DFT results

Ge2BiSbTe4Se (space group Cm) was studied in DFT (r2SCAN) (remark: doubtful: it includes the strain energy of another functional's geometry), where its Ge2BiSbTe5–Ge2BiSbSe5 mixing energy (Cm endmembers as reference) equals -0.221 meV/atom.